Computed values

GaAlAs2 (P-4m2) doped with cadmium to 6.8×10²⁰ cm⁻³ (6.25% of the aluminum sites), ordered alloy, neutral dopants in a periodic supercell, undoped r2SCAN lattice parameters, without SOC | LAK on r²SCAN geometries (remark: the same calculation in HSE06 missed its lab check) | optical effective mass along c (undoped host with as many holes in rigid bands) 0.498 m_e | optical effective mass perpendicular to c (undoped host with as many holes in rigid bands) 0.499 m_e
InAlP2 (P-4m2) with 1.56% Se substitution for P (3.4×10²⁰ cm⁻³), ordered alloy, neutral dopants in a periodic supercell, undoped r2SCAN lattice parameters, without SOC | TASK on r²SCAN geometries (remark: the same calculation in HSE06 missed its lab check) | optical effective mass along c (undoped host with as many electrons in rigid bands) 0.390 m_e | optical effective mass perpendicular to c (undoped host with as many electrons in rigid bands) 0.590 m_e